DFT results

BaScCuS3 (Cmcm) / DFT-PBEsol / directional harmonic mean hole mass ⟨1/mh*⟩⁻¹: 0.546 m0
Na2TiWN4 (I-4) / MACE-MPA-0 (machine-learned potential) / bulk elastic modulus: 53 GPa
Rh5GaP (P4/mmm) / optB88-vdW / density of states within about 0.2 eV of the Fermi energy: 0.791 states/eV per atom
TaTi2O6 (P-31m), ordered P-31m structure with 33% unlike-atom pairs / DFT-r2SCAN / magnetization M: 0.1 μ_B/atom
Rb2Sn2AsBi (P3m1), on the lattice of Rb2Sn2SbBi / TASK / theoretical E_gap: 0.4 eV
LaSm5IrSe2 (Amm2), at the lattice parameters of LaLu5IrSe2 / DFT-PBEsol / magnetization M: 3.5 μ_B/atom
ZrSeTe (I212121), uniaxially strained by -0.5% along [010] / DFT-HSE06 / lattice parameter a: 6.299 angstrom / b-axis length: 6.466 angstrom / unit-cell parameter c: 11.39 angstrom / ρ_calc: 4.264 g/cm^3 / average nearest-neighbor distance: 2.602 angstrom / shortest Se nearest-neighbour distance: 2.529 angstrom
beta-Mo2N, uniaxially strained by +2.4% along [110] / DFT-r2SCAN / lattice parameter a: 4.302 angstrom / unit-cell parameter c: 7.860 angstrom / ρ_calc: 9.408 g/cm^3 / average nearest-neighbor distance: 2.083 angstrom / shortest N nearest-neighbour distance: 2.083 angstrom / maximum first-shell N–neighbour separation r_max: 2.154 angstrom; vs expt.: unstrained Mo2N (tetragonal, I41/amd): a = 4.21, c = 8.06 Å; unstrained Mo2N (β, tetragonal, I41/amd): density 9.3 g/cm³
Pb2SnS3 (Pmmn) / SevenNet-0 (machine-learned potential) / formation energy per atom: -0.5 eV per atom
W2RuCo3 (R-3m), at the lattice parameters of Nb2RuCo3 / DFT-r2SCAN / average nearest-neighbor distance: 2.523 angstrom / mean bond length between the W site and its 16 nearest neighbours: 2.857 angstrom
PtAuSn6 (R-3) / DFT-r2SCAN / density of states within about 0.2 eV of the Fermi energy: 0.397 states/eV per atom
NaAgO2 (Pmmm) / HSE12 / theoretical E_gap: 2.4 eV
CsPbBr3 (Amm2) / HSE06@PBE / theoretical E_gap: 2.2 eV
Ni3AgCu2Au2 (R3m) / DFT (LDA) / density of states within about 0.2 eV of the Fermi energy: 0.861 states/eV per atom
Pt7Ag4 (C2/m) / DFT-r2SCAN / density of states within about 0.4 eV of the Fermi energy: 0.715 states/eV per atom
ordered Cs1.5Rb1.5Bi (P3m1) / PET-OMAD-S (machine-learned potential) / formation energy per atom: -0.4 eV per atom
NaAu3GeTe4 (P-43m) / DFT (LDA) (remark: doubtful) / density of states within about 0.2 eV of the Fermi energy: 1.026 states/eV per atom
NbS (P-6m2), biaxially strained by +2% in the (10-10) plane, cell otherwise fixed / DFT-HSE06 / theoretical E_gap: 0.0 eV
C7H16F3NO3S (P-1), 2 GPa / HSE06+D3 / theoretical E_gap: 8.3 eV
HfZrMo4O16 (C2), +0.5% biaxial strain in the (001) plane / DFT-PBEsol / theoretical smallest direct gap: 2.967 eV
Lu9Al3SO2 (P-3m1) / AM05 (remark: doubtful: it includes the strain energy of another functional's geometry) / formation energy per atom: -1.1 eV per atom
Al3BN4 (P-6m2) / DFT-r2SCAN / V/N: 9 Å³ per atom
Sc4TiAsTe2 (P2/m) / DFT-PBEsol (remark: not the ground state; without LO-TO splitting) / top zone-centre optical mode: 261 cm⁻¹
ordered Hf0.25Ti0.75S2 (C2/m) / DFT (LDA) (remark: doubtful: it includes the strain energy of another functional's geometry) / formation energy per atom: -1.4 eV per atom
Y3TiO (Pm-3m), at the lattice parameters of Y3ZrO / PBEsol+DMFT / maximum long-time d-shell magnetic moment in the paramagnetic phase: 1.048 μB / max. d-shell μ_inst: 1.894 μB / QP mass enhancement: 1.512
HgTe (P3221), -3.6% uniaxial strain along [0001] / DFT-HSE06 / theoretical E_gap: 1.3 eV; vs expt.: unstrained HgTe (phase not stated): band gap 0.0 eV (zero-gap material)
NaGaSb (C2/m) / DFT-PBEsol / mean bond length between the Sb site and its 7 nearest neighbours: 2.972 angstrom
Ti2CN (P3m1) / DFT (LDA) (remark: doubtful: it includes the strain energy of another functional's geometry) / formation energy per atom: -1.4 eV per atom
CH3F (P21/c) / rVV10 / theoretical E_gap: 6.7 eV
C6N4 (P21/c) / DFT (LDA) / V/N: 13 Å³ per atom
Ni6ZnIn (P-6m2), opposite spins on successive (0001) layers / optPBE-vdW / magnetization M: 0.0 μ_B/atom
VCoSi (P-62m) / OFR2 / magnetization M: 0.3 μ_B/atom